Computed values

According to DFT-r2SCAN, an isolated O solute atom in scandium monocarbide (Pnma) has a heat of solution of O on C's site of -4.41 eV, a heat of solution of O on C's site at saturation of 2.08 eV and a change of volume by one atom of O on C's site of 0.4 Å³.
According to DFT-PBEsol, a dilute O solute in V3SiC2 (P63/mmc) has a heat of solution of O on C's site of -2.41 eV, a heat of solution of O on C's site at saturation of 1.65 eV and a change of volume by one atom of O on C's site of 1.9 Å³.
According to DFT-r2SCAN, an isolated O solute atom in C6NbZr5 (C2/m) has a heat of solution of O on C's site of -4.97 eV, a heat of solution of O on C's site at saturation of 0.14 eV and a change of volume by one atom of O on C's site of -0.6 Å³.
At the DFT-r2SCAN level, an isolated O solute atom in Al4C4Zr (P-3m1) shows a heat of solution of O on C's site of -5.99 eV, a heat of solution of O on C's site at saturation of -0.73 eV and a change of volume by one atom of O on C's site of -4.1 Å³.
At the DFT-r2SCAN level, an isolated O solute atom in C2NbZr (R-3m) shows a heat of solution of O on C's site of -3.88 eV, a heat of solution of O on C's site at saturation of 0.77 eV and a change of volume by one atom of O on C's site of 0.6 Å³.
According to DFT-r2SCAN, an isolated O solute atom in C6Ta5Zr (C2/m) has a heat of solution of O on C's site of -3.13 eV, a heat of solution of O on C's site at saturation of 1.56 eV and a change of volume by one atom of O on C's site of 1.3 Å³.